First-principles data

- reaction 3 AlH3(N(CH3)3)(g) + WF6(g) → W(s) + 3 AlHF2(g) + 3 N(CH3)3(g) + 3 H2(g): RPBE//rev-vdW-DF2 (remark: this method missed its lab check, putting depositions too far uphill) electronic reaction energy -4.38 eV, reaction free energy with each gas at 1 bar (200 °C) -8.06 eV, reaction free energy with each gas at 1 bar (300 °C) -8.76 eV, reaction free energy with each gas at 1 bar (400 °C) -9.46 eV
- non-crystalline In–Ga–Zn oxide with [In]:[Ga]:[Zn] = 2:1:3, In atom (bonded to 6 O; 2.18 Å from the defect) at an O vacancy with one H 3.7 Å away (charge +1; as H on metal; the missing O was bonded to 3 In and 2 Zn; the metals nearest to the vacant site are Zn at 2.2 Å, In at 2.2 Å, In at 2.3 Å, In at 2.5 Å and Zn at 2.5 Å): LAK on r2SCAN geometries (remark: such values missed their lab check, which had only other elements; a learned potential made the glass) quadrupole coupling C_Q of ¹¹⁵In 137 MHz
- H-terminated Si(110) (apart from the reaction site), band of the bend of SiH bonded to three Si (6 modes per cell) beside the reacting site before the step SiHCl3(g) → SiHCl2* + Cl* (at two bonded surface atoms (bare Si and bare Si)), 1.3 nm² surface cell: r2SCAN+rVV10 harmonic wavenumber of the band's lowest mode 612 cm-1, harmonic wavenumber of the band's highest mode 641 cm-1
- amorphous indium zinc oxide with an atomic In:Zn ratio of 1:2, In atom (bonded to 6 O; 3.45 Å from the defect) at interstitial H (charge -1; as H on metal; nearest metals In at 1.9 Å, In at 2.0 Å, Zn at 2.8 Å, In at 2.9 Å and Zn at 3.1 Å): HSE06 on r2SCAN geometries (remark: such values missed their lab check, which had only other elements; a learned potential made the glass; usually not the lowest form at this charge) quadrupole coupling C_Q of ¹¹⁵In -154 MHz
- alpha-Al<sub>2</sub>O<sub>3</sub>, yttrium–lanthanum complex (Y<sub>Al</sub>–La<sub>Al</sub>), charge -1, spin 1/2, about C1 symmetry, nucleus: Al with 6 O at 1.80 to 1.99 Å, 4.72 Å from the atom with the most spin: r2SCAN on HSE06 geometries (remark: the isotropic part lacks core polarization) isotropic ²⁷Al hyperfine coupling a 51.0 MHz, axial ²⁷Al hyperfine coupling b (A∥ = a + 2b) 1.51 MHz
- atomic Ni adsorbed on Ni-terminated δ-Ni2Si(100) (axes b < a < c) precovered with 5.7 CO per nm², supercell area of 1.05 nm²: rev-vdW-DF2 shortest bond from adsorbate Ni to surface Si 2.29 Å, shortest bond from adsorbate Ni to surface Ni 2.39 Å
- amorphous InGaZnO<sub>4</sub> capped with amorphous SiO<sub>2</sub>, Zn atom (bonded to 4 O at 1.92 to 2.19 Å; 3.3 Å from the defect's centre; 6.2 Å into the amorphous InGaZnO4 from the interface) at an O vacancy with added 2 H (charge +4; 6.0 Å into the amorphous InGaZnO4 from the interface) in a stack: HSE06 ΔSCF (remark: atoms' shifts narrowly missed their lab check; one small model of the interface; includes a wider rearrangement of the stack; an unsure alignment; the passivant doesn't stay bonded at the defect) core-level Zn 2p binding-energy shift (relative to the same atom without the defect) 1.17 eV
- organosilicate glass (SiCOH) with one methyl group to each Si (modelled as Si22C22O33H66), one NO molecule: transition-state theory on r2SCAN+rVV10 (remark: not checked against measurements; the glass is a bond-switching model; the search can miss sites where the gas takes an electron or reacts; uncertain by an order of magnitude or more; a real film may be far more permeable; in some cells the gas only turns or shifts at the saddle, or the barrier is only a lower bound for its path, or a lower path may be missing, or what the saddle joins is unconfirmed, or the top is approximate, as no saddle converged, or one of the path's saddles is unconfirmed, so the barrier may be too low) log10 of the permeability in mol/(m s Pa) (dilute gas, 25 °C, median over 5 cells) -16.9, log10 of the permeability in mol/(m s Pa) (dilute gas, 200 °C, median over 5 cells) -16.1, log10 of the permeability in mol/(m s Pa) (dilute gas, 400 °C, median over 5 cells) -15.6
- EtSH/GaSb(110) (clean surface), molecular adsorption, coverage 0.63 nm⁻²: HSE06-D3//r2SCAN+rVV10 (remark: the same calculation in r2SCAN+rVV10 missed its lab check) adsorption energy (negative if bound) -1.12 eV
- Si2N2O (Cmc21), N on O's site next to N on O's site, in its lowest form at each charge: DD-r2SCAN (remark: not checked against measurements) relaxation volume (charge +2, Fermi level at the valence band top) 8.9 Å³, relaxation volume (charge +2, Fermi level at the conduction band bottom) 29.2 Å³, slope of the formation energy with tensile biaxial strain in the (001) plane (charge +2, Fermi level at the valence band top) -144 meV/%, slope of the formation energy with tensile strain under uniaxial stress along [100] (charge +2, Fermi level at the valence band top) 42 meV/%
- surface-hydroxylated m-HfO<sub>2</sub>(-111) (2.3 OH_t and 2.3 OH_br per nm²), B atom (bonded to 3 H, and to O of the surface) of intact adsorbed BH3, adsorption density 0.76 nm⁻²: HSE06 ΔSCF on r2SCAN+rVV10 geometries (remark: its lab check passed, but had no case like this) core-level B 1s binding energy (from the vacuum level of the adsorbate-free surface, calibrated to one measured line) 194.50 eV
- Si on Hf's site near the interface of HfO2/SiO2 on Si(001), 1.9 Å inside the amorphous HfO<sub>2</sub> layer from interface 3 (second SiO<sub>2</sub>/HfO<sub>2</sub> boundary), 6 O neighbours bonded: TASK (remark: one site in one model; shallow levels aren't counted) stable charge across the gap of Si 0.00 e
- hydroxylated (-111) surface of monoclinic ZrO<sub>2</sub> with 4.5 bridging OH groups per nm², Si atom (bonded to 3 Cl and Si) of intact adsorbed Si2Cl6, adsorption density 0.75 nm⁻²: PBEsol ΔSCF on r2SCAN+rVV10 geometries (remark: its lab check passed, but had no case like this; partly dissociated, with a bond stretched by over 18%; a bond of the surface opens) core-level Si 2p3/2 binding energy (from the vacuum level of the adsorbate-free surface, calibrated to one measured line) 106.60 eV
- amorphous indium zinc oxide with an atomic In:Zn ratio of 2:1, Zn atom (bonded to 4 O; 2.64 Å from the defect) at two interstitial H from a split H2 (charge 0; as one H on metal and a hydroxyl; the metals nearest to either H are Zn at 1.6 Å, Zn at 2.4 Å, In at 2.5 Å, Zn at 2.6 Å and In at 2.7 Å): r²SCAN (remark: such values missed their lab check; a learned potential made the glass) quadrupole coupling C_Q of ⁶⁷Zn 41.6 MHz, field-gradient asymmetry η 0.74
- a 6-atom Fe cluster on bare TiC(100), lowest form found, unreacted with the surface: RPBE (remark: the same calculation in r2SCAN+rVV10 missed its lab check; its magnetic state differs between methods) binding energy per atom against isolated adatoms (positive if bound) 0.76 eV, energy to detach one atom as an isolated adatom 0.51 eV, energy per atom relative to the bulk metal 0.92 eV, binding energy per atom against free atoms (positive if bound) 3.35 eV, energy to split into adsorbed clusters of 4 and 2 atoms 0.93 eV, energy to split into adsorbed clusters of 3 and 3 atoms 1.55 eV
- S-adsorbed Al(100) (θ = 18.9 S/nm², initially adsorbate-free surface), 1.27 nm² supercell: RPBE//r2SCAN+rVV10 (remark: a rebuilt layer, which a real surface needn't reach; r2SCAN+rVV10 missed its lab check on level shifts) work function 4.54 eV, change in work function from the unmodified surface 0.30 eV
- hydroxylated wz-ZnO(0001) (5.6 μ-OH nm⁻²), C atom (in C4H10AlO; bonded to 3 H and C; one of 2 alike) of the adsorbed product of the step O-H* + AlMe2(OiPr) → O-AlMe(OiPr)* + CH4, adsorption density 0.92 nm⁻²: r2SCAN ΔSCF on r2SCAN+rVV10 geometries (remark: its lab check passed, but had no case like this; the slab has an unscreened polarization field; the slab's own field lowers the top's lines by roughly 0.2 eV against the substrate's; the product may have lower forms) core-level C 1s binding energy (from the vacuum level of the adsorbate-free surface, calibrated to one measured line) 288.33 eV
- diffusion of the Si self-interstitial along the coincidence interface of B20 CoSi(001) with Ta-terminated WC-type TaN(0001), matched at 8:21 surface cells, rotated by 0°, TaN strained by -0.5% and -1.5%: RPBE (remark: the same calculation in r2SCAN missed its lab check; an idealized interface; a path might leave an antisite behind; not relaxed in its magnetic state; the defect's lowest form includes an antisite, and might come apart; the interface was relaxed in a higher electronic state) migration barrier in the easiest direction minus the bulk's 1.08 eV
- amorphous gallium zinc oxide with an atomic Ga:Zn ratio of 5:1, O atom (bonded to 3 Ga; 3.23 Å from the defect) at an O vacancy with one H 3.9 Å away (charge +1; as H on metal; the missing O was bonded to 3 Ga; the metals nearest to the vacant site are Ga at 1.8 Å, Ga at 2.1 Å, Ga at 2.4 Å, Ga at 2.9 Å and Ga at 3.2 Å): HSE06 on r2SCAN geometries (remark: such values missed their lab check; a learned potential made the glass) quadrupole coupling C_Q of ¹⁷O 6.04 MHz
- layer of atomic H on the (10-11) facet of Ru, 15.1 × 10¹⁴ H atoms/cm²: rev-vdW-DF2 (remark: this method missed its lab check on pure metals) mean adsorption energy per H atom (H taken from gaseous ½ H2, negative if exothermic) -0.53 eV
- hexagonal CdSe (P6<sub>3</sub>mc), WZ, [0001] tension, other σ<sub>ij</sub> = 0: r²SCAN Young's modulus (at small strain) 58 GPa
- NH<sub>3</sub>* + F* → NH<sub>2</sub>* + HF* at the Si-terminated (021) facet of ZrSi<sub>2</sub>, Miller indices referred to axes c < a < b: rev-vdW-DF2 N-H distance in the transition state (breaking bond) 1.73 Å, H-F distance in the transition state (forming bond) 0.99 Å, magnitude of the transition state's imaginary frequency (rigid slab) 104 cm-1, net Bader charge on the adsorbate in the transition state -0.82 e, zero-point correction to the forward barrier -0.08 eV
- surface obtained by adding 1.5 Cl atoms per nm² to the bare (110) face of GaAs, recoil ejection of GaCl from the surface, 5.022 eV center-of-mass recoil of GaCl along the outward normal, with its Ga atom 1.79 Å below the highest atom and 3 Ga-As bonds to the substrate, cell area 1.35 nm², T = 0 K, one trajectory: r2SCAN molecular dynamics largest displacement in the slab (as the GaCl comes clear) 0.65 Å
- V_O–2H complex near the interface of m-HfO<sub>2</sub>(001) on a-SiO<sub>2</sub>, within monoclinic HfO<sub>2</sub>, 2.5 Å away from interface no. 1: HSE06 (remark: one site in one model) net spin moment (charge state -2) 0.00 μB